Calculated properties

crystal & system & functional & remark & free-surface segregation energy from a substitutional site in bulk Rh (negative if bound) (solute at its most stable site on either fracture surface) [eV] \\
\hline
Ag segregated at the Σ3 (112)[1$\bar{1}$0] symmetric tilt grain boundary in fcc Rh & one solute atom per 0.71 nm² & DFT (r2SCAN) & not checked against measurements & -1.47 \\